DFT (PBE) run on TiNiPt2 in I4/mmm finished: ΔHf = -0.77 eV per atom
DFT (r2SCAN) run on Al1 Hf1 Pt2 in #194 finished: ΔHf = -1.23 eV per atom
DFT (r2SCAN) run on F1 O1 Pb1 in #115 finished: ΔHf = -1.60 eV per atom
r²SCAN+rVV10 run on Br3 Ge1 Rb1 in #11 finished: ΔHf = -1.19 eV per atom
DFT (r2SCAN) run on double perovskite Ca2LuNbO6 finished: ΔHf = -3.40 eV per atom
DFT (r2SCAN) run on Al2 Hg1 S4 in #227 finished: ΔHf = -0.97 eV per atom
DFT (r2SCAN) run on Au2 Np1 Si2 in #139 finished: ΔHf = -0.52 eV per atom
DFT (r2SCAN) run on Ba2 Pd4 Sr1 Y1 in #25 finished: ΔHf = -0.62 eV per atom
r²SCAN+rVV10 run on O16 Pb1 Si4 Th3 in #1 finished: ΔHf = -3.21 eV per atom
DFT (r2SCAN) run on S4 Sn3 Sr1 in #36 finished: ΔHf = -0.97 eV per atom
r²SCAN+rVV10 run on Ba1 Ge3 Ir1 in #107 finished: ΔHf = -0.58 eV per atom
DFT (r2SCAN) run on Cd2 Ni4 Tb3 in #38 finished: ΔHf = -0.34 eV per atom
r²SCAN+rVV10 run on Ba2Ru2HgAs2 in P4/mmm finished: ΔHf = -0.76 eV per atom
r²SCAN+rVV10 run on La1 N2 O1 Ta1 in #69 finished: ΔHf = -2.27 eV per atom
DFT (r2SCAN) run on L21 Fe2TiGa finished: ΔHf = -0.19 eV per atom
DFT (r2SCAN) run on Ca3 Pd4 Si4 in #139 finished: ΔHf = -0.76 eV per atom
HSE06+D3 run on Bi1 Cl6 Sb1 in #143 finished: ΔHf = -1.04 eV per atom
DFT (r2SCAN) run on N6 Sc5 Ta1 in #12 finished: ΔHf = -2.08 eV per atom
r²SCAN+U run on Cr1 Np1 O6 Sr2 in #87 finished: ΔHf = -3.16 eV per atom
DFT (r2SCAN) run on Fe2 Sc1 Si2 in #139 finished: ΔHf = -0.54 eV per atom
r²SCAN+rVV10 run on Ge2 Te1 Th2 in #139 finished: ΔHf = -0.88 eV per atom
DFT (r2SCAN) run on CaCu5-type LaCu5 finished: ΔHf = -0.14 eV per atom; vs experiment: formation enthalpy -75.7 kJ/mol (298 K)
DFT (r2SCAN) run on In1 La1 Si1 in #74 finished: ΔHf = -0.67 eV per atom
DFT (r2SCAN) run on eulytite (Bi4Si3O12) finished: ΔHf = -2.18 eV per atom